Simulation summary

[PBEsol on HSE06 geometries] A-type La2O3, Zr_La defect, charge 0, spin 1/2, about Cs symmetry, nucleus: La with 7 O at 2.36 to 2.69 Å, 4.02 Å from the atom with the most spin, mean of 2 alike (remark: hardly checked against measurements for such a metal; this charge is never the stable one; the isotropic part lacks core polarization): ¹³⁹La Fermi contact hyperfine coupling = 12.8 MHz, b(¹³⁹La) (A∥ = a_iso + 2b) = 0.58 MHz